Calculated properties

Calculations on a Si dangling bond (backed by two O and one Si) with added NH2 near the interface of SiO2 on Si(001) (model 2) (0.9 Å into the a-SiO2 from interface 1) with HSE06 (remark: one site in one model; shallow levels aren't counted; a lower structure may be missing; its depth differs with its charge) yield a defect charge stable across the Si bandgap of 0.00 e.

With HSE06, we obtain for an O vacancy with added NH near the interface of HfO2/SiO2 on Si(001) (model 2) (0.0 Å below the upper SiO2/Si(001) interface (interface 1), in the Si) (remark: one site in one model; shallow levels aren't counted) a defect charge stable across the Si bandgap of 0.00 e.